First-principles data

crystal, space group, functional, net magnetic moment μ [μ_B/atom]
As8S14, #2, r2SCAN+rVV10, 0.00
BaCsSb, #216, r2SCAN+rVV10, 0.00
AgCs3Te2, #167, r2SCAN meta-GGA, 0.00
ThCl2F2, #12, r2SCAN meta-GGA, 0.00